{"compound": "Ni4PtMn", "space_group": "Cmmm", "method": "PBEsol+DMFT", "largest long-lived d-shell local moment in the paramagnetic state [Bohr magnetons]": 3.691, "maximum instantaneous local moment of a d shell [Bohr magnetons]": 3.830}
{"compound": "Co2GeSi", "space_group": "Pmma", "system": "in the Pt2GeSi lattice", "method": "r2SCAN meta-GGA", "net spin moment [μB/atom]": 0.54}
{"compound": "C6H8N2", "space_group": "P2_1/c", "system": "pressure: 4.5 GPa", "method": "r2SCAN+D3(BJ)", "lowest optical phonon frequency at Γ (imaginary shown as negative) [cm-1]": 96.72}
{"compound": "TiSiP", "space_group": "P4/nmm", "system": "+1.5% uniaxial strain along [110]", "method": "r2SCAN meta-GGA", "volume per atom [Å3/atom]": 14.9}